Calculated properties

Within r²SCAN+U, alpha-manganese(IV) oxide is found to have a computed electronic band gap of 1.9 eV. Experimentally, it has a band gap of 1.3 eV (α). Ba2Ca3B2C3N4 (space group Fmmm) was studied in r²SCAN, where its net magnetization equals 0.0 μB/atom.